{"formula": "clean W(110)", "case": "reaction Hf(NMe2)4 → C8H23HfN4* + H* (by C-H scission; Hf(NMe2)4 = tetrakis(dimethylamido)hafnium) at a full inhibitor layer of aniline (bound by aniline → C6H6N* + ½ H2; 2.7 per nm²), 1.48 nm² cell", "xc": "rev-vdW-DF2//r2SCAN+rVV10", "remark": "not checked against measurements; an unconfirmed saddle; the inhibitors move aside, over an unknown barrier", "ΔE_TS (vs. separated reactants) [eV]": 0.33, "energy barrier with respect to the adsorbed state [eV]": 1.15, "shift of the transition-state energy by the inhibitor, inhibited less uninhibited surface, each at its best site [eV]": 3.37}
{"formula": "clean TiN(100)", "case": "reaction Mo(CO)6 → Mo(CO)5* + CO* at a full inhibitor layer of hexanethiol (bound by HexSH → C6H13S* + ½ H2; 5.6 per nm²), less one molecule per cell,, 1.78 nm² cell", "xc": "optB88-vdW//r2SCAN+rVV10", "remark": "not checked against measurements; from a constrained structure, not a true saddle", "ΔE_TS (vs. separated reactants) [eV]": 5.97, "energy barrier with respect to the adsorbed state [eV]": 6.68, "shift of the transition-state energy by the inhibitor, inhibited less uninhibited surface, each at its best site [eV]": 6.78}
{"formula": "a-Al₂O₃ with an OH site density of 7.2 sites/nm²", "case": "reaction O-H* + InMe3 → O-InMe2* + CH4 (InMe3 = trimethylindium) at a full inhibitor layer of (dimethylamino)trimethylsilane (bound by SiMe3(NMe2) + H* → SiC3H9* + C2H7N; 2.7 per nm²), less one molecule per cell,, 1.11 nm² cell", "xc": "r2SCAN+rVV10", "remark": "not checked against measurements; one patch of a glass that a learned potential made; the slab has a lower form", "ΔE_TS (vs. separated reactants) [eV]": -0.51, "energy barrier with respect to the adsorbed state [eV]": 0.81, "shift of the transition-state energy by the inhibitor, inhibited less uninhibited surface, each at its best site [eV]": 0.43, "final-state energy with products adsorbed, relative to reactants at infinite separation [eV]": -2.41, "reaction energy between isolated reactants and isolated products [eV]": -2.11}
{"formula": "clean Mo(110)", "case": "reaction Ta(NtBu)(NMe2)3 → Ta(NtBu)(NMe2)2* + NMe2* (Ta(NtBu)(NMe2)3 = (tert-butylimido)tris(dimethylamido)tantalum) at a full inhibitor layer of butanethiol (bound by BuSH → C4H9S* + ½ H2; 5.9 per nm²), less one molecule per cell,, 1.54 nm² cell", "xc": "rev-vdW-DF2//r2SCAN+rVV10", "remark": "not checked against measurements; from a constrained structure, not a true saddle; the inhibitors move aside, over an unknown barrier", "ΔE_TS (vs. separated reactants) [eV]": 5.64, "shift of the transition-state energy by the inhibitor, inhibited less uninhibited surface, each at its best site [eV]": 9.04}
{"formula": "hydroxylated hexagonal La₂O₃(0001) slab with a surface OH concentration of 10.0 nm⁻²", "case": "reaction MoO2Cl2 → MoO2Cl* + Cl* at a full inhibitor layer of aniline (bound by aniline + OH* → C6H6N* + H2O; 3.3 per nm²), less one molecule per cell,, 1.20 nm² cell", "xc": "r2SCAN+rVV10", "remark": "not checked against measurements; from a constrained structure, not a true saddle; the slab has a lower form; the surface has many forms, and lower ones may exist", "ΔE_TS (vs. separated reactants) [eV]": -1.34, "energy barrier with respect to the adsorbed state [eV]": 0.31, "shift of the transition-state energy by the inhibitor, inhibited less uninhibited surface, each at its best site [eV]": 1.71}
{"formula": "amorphous Si₃N₄ with 4.3 NH₂ and 4.3 NH per 100 Å² of surface", "case": "reaction [C6H5O]* + Hf(NMe2)4 → NMe2* + [C6H5O]Hf(NMe2)3 (Hf(NMe2)4 = tetrakis(dimethylamido)hafnium) at a full inhibitor layer of phenol (bound by phenol → C6H5O* + H*; 1.7 per nm²), less one molecule per cell,, 1.16 nm² cell", "xc": "HSE06-D3(BJ)//r2SCAN+rVV10", "remark": "not checked against measurements; from a constrained structure, not a true saddle; its edge-sharing tetrahedra may be unusually reactive; one patch of a glass that a learned potential made; the slab has a lower form", "ΔE_TS (vs. separated reactants) [eV]": 0.13, "energy barrier with respect to the adsorbed state [eV]": 1.36}
{"formula": "clean TiSi₂(001) with the C54 structure", "case": "reaction MoCl5 → MoCl4* + Cl* at a full inhibitor layer of bis(dimethylamino)dimethylsilane (bound by SiMe2(NMe2)2 → SiC4H12N* + C2H6N*; 1.3 per nm²), 1.57 nm² cell", "xc": "r2SCAN+rVV10", "remark": "not checked against measurements; from a constrained structure, not a true saddle; the inhibitors move aside, over an unknown barrier; the slab has a lower form", "ΔE_TS (vs. separated reactants) [eV]": -5.76, "energy barrier with respect to the adsorbed state [eV]": 0.21, "shift of the transition-state energy by the inhibitor, inhibited less uninhibited surface, each at its best site [eV]": 1.49}
{"formula": "dried a-SiO₂ substrate with strained Si exposed at the surface and free OH at 1.4 groups/nm²", "case": "reaction HfCl4 → HfCl3* + Cl* at a full inhibitor layer of (dimethylamino)trimethylsilane (bound by SiMe3(NMe2) → SiC3H9* + C2H6N*; 0.7 per nm²), 1.45 nm² cell", "xc": "rev-vdW-DF2//r2SCAN+rVV10", "remark": "not checked against measurements; one patch of a glass that a learned potential made; the slab has a lower form", "ΔE_TS (vs. separated reactants) [eV]": -0.03, "energy barrier with respect to the adsorbed state [eV]": 0.75, "shift of the transition-state energy by the inhibitor, inhibited less uninhibited surface, each at its best site [eV]": 0.57, "final-state energy with products adsorbed, relative to reactants at infinite separation [eV]": -1.11}
{"formula": "bare Cu(111)", "case": "reaction Al(iBu)3 → C12H26Al* + H* (by C-H scission; Al(iBu)3 = triisobutylaluminium) at a full inhibitor layer of aniline (bound by aniline → C6H6N* + ½ H2; 5.4 per nm²), less one molecule per cell,, 1.48 nm² cell", "xc": "optB88-vdW//r2SCAN+rVV10", "remark": "not checked against measurements", "ΔE_TS (vs. separated reactants) [eV]": 0.95, "energy barrier with respect to the adsorbed state [eV]": 1.91, "shift of the transition-state energy by the inhibitor, inhibited less uninhibited surface, each at its best site [eV]": 1.57, "final-state energy with products adsorbed, relative to reactants at infinite separation [eV]": 0.55}
{"formula": "amorphous TiO₂ (4.1 OH/nm²) after the reaction Mo(C₆H₆)₂ → Mo(C₆H₆)* + C₆H₆", "case": "reaction Mo(C6H6)* + H2 → MoH(C6H6·H)*, 1.46 nm² cell", "xc": "HSE06-D3(BJ)//r2SCAN+rVV10", "remark": "not checked against measurements; a lower path may exist; its electronic state is in doubt; one patch of a glass that a learned potential made; the precursor's own reaction is doubtful; the reference surface relaxed to a lower form", "ΔE_TS (vs. separated reactants) [eV]": 0.24}
{"formula": "clean Ru(0001)", "case": "reaction MoO2Cl2 → MoOCl2* + O* at a full inhibitor layer of butylphosphonic acid (bound by BuPO3H2 → PC4H10O3* + ½ H2; 5.7 per nm²), 1.57 nm² cell", "xc": "rev-vdW-DF2//r2SCAN+rVV10", "remark": "not checked against measurements; a higher saddle may lie on the way; an inhibitor lifts off the surface, over an unknown barrier; includes a rearrangement of the surface; other bonds change too; the inhibitors move aside, over an unknown barrier; the reference layer relaxed to a lower form; the top may be a constrained point on the way into the layer", "ΔE_TS (vs. separated reactants) [eV]": 1.18, "shift of the transition-state energy by the inhibitor, inhibited less uninhibited surface, each at its best site [eV]": 3.71}
{"formula": "wz-CoO(0001) with 5.7 bridging OH nm⁻², as a model of the native oxide on cobalt", "case": "reaction Ru(tmm)(CO)3 → C7H5O3Ru* + H* (by C-H scission, and then H2O leaves to the gas; Ru(tmm)(CO)3 = tricarbonyl(trimethylenemethane)ruthenium) at a full inhibitor layer of butylphosphonic acid (bound by BuPO3H2 → PC4H10O3* + H*; 2.8 per nm²), less one molecule per cell,, 1.40 nm² cell", "xc": "r2SCAN+rVV10", "remark": "not checked against measurements; from a constrained structure, not a true saddle; the highest top is that of the by-product's leaving; the true top may be higher", "ΔE_TS (vs. separated reactants) [eV]": 0.83, "energy barrier with respect to the adsorbed state [eV]": 1.80, "energy of an earlier top, at which the bonds change (relative to the separated reactants) [eV]": 0.09}
{"formula": "clean CoSi₂(111) terminated by a Si-Co-Si trilayer", "case": "reaction HfCl4 → HfCl3* + Cl* at a full inhibitor layer of aniline (bound by aniline → C6H6N* + H*; 3.6 per nm²), 1.10 nm² cell", "xc": "r2SCAN+rVV10", "remark": "not checked against measurements; the top may be a constrained point on the way into the layer", "ΔE_TS (vs. separated reactants) [eV]": 0.49, "shift of the transition-state energy by the inhibitor, inhibited less uninhibited surface, each at its best site [eV]": 1.58}
{"formula": "2×1 reconstruction of the Si₀.₅Ge₀.₅ (100) surface terminated with one hydrogen per dimerized atom", "case": "reaction MoOCl4 → MoOCl3* + Cl* (opening one of the surface's Si-Ge bonds), 1.22 nm² cell", "xc": "HSE06-D3(BJ)//r2SCAN+rVV10", "remark": "r2SCAN+rVV10 missed its lab check on barriers; a lower path may exist; a spin crossing wasn't calculated; a structure isn't fully relaxed; its electronic state is in doubt; one random arrangement of the alloy; other bonds change too", "ΔE_TS (vs. separated reactants) [eV]": -0.24}
{"formula": "a-HfO₂ with an OH site density of 6.7 sites/nm²", "case": "reaction O-H* + HfCl4 → O-HfCl3* + HCl at a full inhibitor layer of methanethiol (bound by MeSH + OH* → CH3S* + H2O; 3.3 per nm²), 1.19 nm² cell", "xc": "optB88-vdW//r2SCAN+rVV10", "remark": "not checked against measurements; one patch of a glass that a learned potential made", "ΔE_TS (vs. separated reactants) [eV]": -1.00, "energy barrier with respect to the adsorbed state [eV]": 0.50, "shift of the transition-state energy by the inhibitor, inhibited less uninhibited surface, each at its best site [eV]": 0.49, "final-state energy with products adsorbed, relative to reactants at infinite separation [eV]": -1.44, "reaction energy between isolated reactants and isolated products [eV]": -0.95}
{"formula": "clean Ir(111)", "case": "reaction HfCp(NMe2)3 → C11H22HfN3* + H* (by C-H scission; HfCp(NMe2)3 = (cyclopentadienyl)tris(dimethylamido)hafnium), 1.02 nm² cell", "xc": "RPBE//r2SCAN+rVV10", "remark": "r2SCAN+rVV10 missed its lab check on barriers; crowded by its periodic images", "ΔE_TS (vs. separated reactants) [eV]": 1.25}
{"formula": "disordered RuO2 layer on Ru(0001), with 3.8 OH per nm² (a model of ruthenium's native oxide)", "case": "reaction [C6H5N]H* + Ru(EtCp)2 → [C6H5N]Ru(EtCp)* + EtCpH (Ru(EtCp)2 = bis(ethylcyclopentadienyl)ruthenium) at a full inhibitor layer of aniline (bound by aniline + OH* → C6H6N* + H2O; 3.8 per nm²), less one molecule per cell,, 1.57 nm² cell", "xc": "rev-vdW-DF2//r2SCAN+rVV10", "remark": "not checked against measurements; its electronic state is in doubt; one patch of a glass that a learned potential made", "ΔE_TS (vs. separated reactants) [eV]": 2.26, "energy barrier with respect to the adsorbed state [eV]": 3.38, "final-state energy with products adsorbed, relative to reactants at infinite separation [eV]": 1.22, "reaction energy between isolated reactants and isolated products [eV]": 0.95}
{"formula": "amorphous Ta2O5 with 4.7 OH per nm²", "case": "reaction [C4H9S]* + MoCl5 → Cl* + [C4H9S]MoCl4 at a full inhibitor layer of butanethiol (bound by BuSH + OH* → C4H9S* + H2O; 3.1 per nm²), less one molecule per cell,, 1.27 nm² cell", "xc": "r2SCAN+rVV10", "remark": "not checked against measurements; one patch of a glass that a learned potential made; the slab has a lower form", "ΔE_TS (vs. separated reactants) [eV]": -1.43, "energy barrier with respect to the adsorbed state [eV]": 0.07, "final-state energy with products adsorbed, relative to reactants at infinite separation [eV]": -1.50, "reaction energy between isolated reactants and isolated products [eV]": -0.60}
{"formula": "clean Co(0001)", "case": "reaction Ru(PhEt)(Et-chd) → Ru(PhEt)* + Et-chd* (Ru(PhEt)(Et-chd) = (1-ethyl-1,4-cyclohexadiene)(ethylbenzene)ruthenium), 1.47 nm² cell", "xc": "r2SCAN+rVV10", "remark": "this method missed its lab check on barriers; from a constrained structure, not a true saddle", "ΔE_TS (vs. separated reactants) [eV]": -1.30}
{"formula": "amorphous WO₃ with 4.1 × 10¹⁴ OH/cm² (model of W native oxide)", "case": "reaction [C2H3O2]* + MoCl5 → Cl* + [C2H3O2]MoCl4 at a full inhibitor layer of acetic acid (bound by AcOH + OH* → C2H3O2* + H2O; 3.4 per nm²), less one molecule per cell,, 1.46 nm² cell", "xc": "r2SCAN+rVV10", "remark": "not checked against measurements; from a constrained structure, not a true saddle; one patch of a glass that a learned potential made", "ΔE_TS (vs. separated reactants) [eV]": 0.18, "energy barrier with respect to the adsorbed state [eV]": 1.27}
{"formula": "Mo native oxide, modeled as a-MoO₃ with 4.1 OH/nm²", "case": "reaction [C4H9O3P]H* + MoCl5 → [C4H9O3P]MoCl4* + HCl at a full inhibitor layer of butylphosphonic acid (bound by BuPO3H2 + OH* → PC4H10O3* + H2O; 3.4 per nm²), 1.46 nm² cell", "xc": "r2SCAN+rVV10", "remark": "not checked against measurements; from a constrained structure, not a true saddle; one patch of a glass that a learned potential made; the products lie above the transition state", "ΔE_TS (vs. separated reactants) [eV]": -0.44}
{"formula": "bare TaN(100), cubic phase, distorted", "case": "reaction Hf(NMe2)4 → Hf(NMe2)3* + NMe2* (Hf(NMe2)4 = tetrakis(dimethylamido)hafnium) at a full inhibitor layer of (dimethylamino)trimethylsilane (bound by SiMe3(NMe2) → SiC5H14N* + ½ H2; 1.9 per nm²), 1.54 nm² cell", "xc": "rev-vdW-DF2//r2SCAN+rVV10", "remark": "not checked against measurements; its electronic state is in doubt; the ideal slab's distortion is peculiar to this cell; the top is only an upper limit; the top may be a constrained point on the way into the layer; the top of the way in, as none of the reaction's own was located", "ΔE_TS (vs. separated reactants) [eV]": 0.12, "shift of the transition-state energy by the inhibitor, inhibited less uninhibited surface, each at its best site [eV]": 2.60}